Computed values

## film of Ag(111) on Al<sub>2</sub>O<sub>3</sub>(11−20) (corundum structure)
r2SCAN+rVV10 results
remark: this method failed a lab check: a work of adhesion's change between two substrates
ideal work of separation: 0.74 J/m^2
work of adhesion W<sub>ad</sub> (at most 2γ_metal): 0.74 J/m^2
Young's contact angle: 114 degrees
experiment: Ag on Al2O3 (a-Al2O3): work of adhesion 0.323 J/m² (liquid metal)

## CrCu on amorphous HfO2
r²SCAN results
remark: a learned potential made the glass
metal work function after separation from the dielectric: 4.116 eV
rigid work of separation: 1.663 J/m^2

## film of Al(111) on LaAlO<sub>3</sub>(10−14) (rhombohedral perovskite structure)
r2SCAN+rVV10 results
equilibrium interfacial distance d<sub>0</sub>: 2.07 angstrom

## film of Be(0001) on YOF(0001) (rhombohedral oxyfluoride structure)
r2SCAN+rVV10 results
remark: this method failed a lab check: a work of adhesion's change between two substrates
ideal work of separation: 0.35 J/m^2
work of adhesion W<sub>ad</sub> (at most 2γ_metal): 0.35 J/m^2
Young's contact angle: 145 degrees